{"compound": "Mn-doped Σ9 (114)[1-10] symmetric tilt grain boundary in fcc Cu", "system": "solute in place of Cu, solute density per area 0.92 nm⁻²", "method": "PBEsol", "remark": "a lower structure may exist", "Mn solute magnetic moment [μB]": 3.71}
{"compound": "monoclinic HfO2", "space_group": "P21/c", "system": "Re-on-Hf substitution, spin magnetic moments of 2 and 3 μB in charge states -1 and -2, respectively", "method": "HISS", "remark": "one charge is never the lowest (negative U); the spin is unsure; this method missed its lab check", "(-/2-) charge transition level above the VBM [eV]": 6.01, "(-/2-) charge transition level below the CBM [eV]": 0.56}
{"compound": "process that consumes RuCl4(g) and 2 H2(g) and evolves 4 HCl(g) per atom of solid ruthenium deposited", "method": "ωB97M(2) with measured sublimation enthalpies", "remark": "the same calculation in ωB97M-V missed its lab check", "ΔH_298K for the reaction [eV]": -2.62}
{"compound": "amorphous InGaZnO4 (cooled at 3 K/ps)", "system": "Zn atom (bonded to 4 O at 1.91 to 2.12 Å), defect-free, quenched sample 7", "method": "LAK on r2SCAN geometries", "remark": "such values missed their lab check; a learned potential made the glass; the sign means little, as η is near 1", "zinc-67 quadrupolar coupling C_Q [MHz]": 23.1}
{"compound": "gas-phase dissociative electron attachment e⁻ + TaEtCl4 → TaEtCl3 + Cl⁻", "method": "PBE0-D3(BJ)//ωB97X-D3(BJ)", "remark": "not checked against measurements", "thermochemical reaction threshold ΔE(0 K) [eV]": 0.34}
{"compound": "ZnO", "system": "Mo-on-Zn substitution, ground-state configuration in each charge state", "method": "HSE06", "remark": "not checked against measurements", "relaxation volume for q = +2, E_F at the VBM [Å3]": 11.7, "relaxation volume for q = +2, E_F at the CBM [Å3]": 16.9, "dE_f/dε_∥ ((001) biaxial strain, tension positive, charge state +2, E_F = E_VBM) [meV/%]": -190, "linear coefficient of E_f(ε) for uniaxial stress in the [100] direction, ε > 0 in tension, charge state +2, ε_F at the VBM [meV/%]": -54}
{"compound": "GaN", "system": "Fe-on-Ga substitution next to a S-on-N substitution, charge +1, C3v symmetry, local vibrational mode: the highest of 2, mainly a stretch of Fe-S, in a phonon gap", "method": "r²SCAN", "remark": "its lab check passed, but had no case like this", "vibrational isotope shift Δν in the harmonic approximation with the defect's S changed from ³²S to ³⁴S [cm-1]": -8.8}
{"compound": "non-crystalline SiO2 with 4.1 surface OH groups per square nanometer", "system": "reaction O-H* + SiH3Cl → O-SiH2Cl* + H2, 1.45 nm² surface unit cell", "method": "ωB97M-V//r2SCAN+rVV10 with a CCSD(T) cluster correction", "remark": "r2SCAN+rVV10 missed its lab check on barriers; one patch of a glass that a learned potential made; the slab has a lower form", "TS energy relative to separated reactants [eV]": 0.82}
{"compound": "gas-phase reaction AlMeCl2(PH3) → AlMeCl2 + PH3", "method": "PBE0-D3(BJ)", "Al-P internuclear distance to the outgoing ligand in the undissociated reactant [angstrom]": 2.517, "total Wiberg-Mayer bond index to the leaving ligand": 0.51, "relaxed force constant of the dissociating bond [N/m]": 63, "atoms-in-molecules (AIM) charge on the leaving ligand in the reactant [e]": 0.04, "D_e (frozen fragment geometries) [kJ/mol]": 100}
{"compound": "clean (110) facet of Mo", "system": "reaction SiMe3(NMe2) → C5H14NSi* + H* (by C-H scission; SiMe3(NMe2) = (dimethylamino)trimethylsilane), 1.12 nm² surface unit cell", "method": "r2SCAN+rVV10", "d_TS(C–H) of the bond cleaved in the reaction [angstrom]": 1.43, "lower bound on the imaginary frequency of the transition state [cm-1]": 1031, "ZPE(TS) − ZPE(separated reactants) [eV]": -0.15}
{"compound": "reaction H3PO4 + SiH(OH)(SiH3)2 → H2O + P(O)(OH)2(OSiH(SiH3)2) in water", "system": "undissociated species, c = 1 mol/L, pure H2O as implicit solvent only", "method": "r2SCAN-D4/SMD//B3LYP-D4", "remark": "checked against only a few measurements", "Gibbs free energy of reaction at 25 °C [kJ/mol]": 5.8}
{"compound": "CsCl-type NiAl bicrystal with Si-for-Al substitution at its Σ5 (310)[001] symmetric tilt boundary", "system": "solute coverage 1.29 atoms/nm²", "method": "r2SCAN + Landauer transport", "remark": "this method missed its lab check on pure metals' clean boundaries; may not be converged", "excess specific resistance relative to the clean boundary [fΩ m²]": 0.057, "areal resistance [fΩ m²]": 0.632, "mean electron reflectivity [%]": 38.7, "areal Landauer conductance [×10¹⁵ S/m²]": 0.6129}
{"compound": "dissociation of gaseous MoF(NH2) into MoF and NH2", "method": "B2GP-PLYP-D3(BJ)//ωB97X-D3(BJ)", "remark": "not checked against measurements", "dissociation energy at 0 K [eV]": 3.55}
{"compound": "gas-phase dissociative ionization e⁻ + ZrCp(NMe2) → ZrCp⁺ + NMe2 + 2 e⁻", "method": "r2SCAN-D4//ωB97X-D3(BJ)", "remark": "not checked against measurements", "thermochemical reaction threshold ΔE(0 K) [eV]": 9.10}
{"compound": "Ge:ZrO2 (monoclinic P21/c, 12.5% cation substitution, dopants clustered on adjacent sites)", "system": "variable-cell relaxation to zero stress, Zr28Ge4O64 supercell", "method": "LDA", "remark": "not checked against measurements", "ε_∞ (mean)": 5.23}
{"compound": "reaction CH* → C* + H* on Al-terminated θ-CuAl2(001)", "method": "optB88-vdW//rev-vdW-DF2", "remark": "not checked against measurements", "surface reaction energy ΔE, each adsorbate in its own cell [eV]": 1.06}